## Cs (Im-3m)
PBE+SOC results
D(E) averaged from about 0.2 eV below to about 0.2 eV above EF: 0.917 states/eV per atom
mean Fermi velocity ⟨vF⟩: 6.824 10⁵ m/s

## S1 Se1 Ti1 (P3m1)
DFT-LDA results
remark: doubtful: it includes the strain energy of another functional's geometry
ΔEf: -1.34 eV/atom

## Sr2ZrNbO6 (strontium zirconium niobium oxide) (P4/mmm), pressurized to 3 GPa
DFT (PBEsol) results
D(E) averaged from about 0.2 eV below to about 0.2 eV above EF: 0.206 states/eV per atom

## LaAl3O6 (lanthanum aluminum oxide) (R3)
PBE+D3 results
conduction-band effective mass: 0.39 m0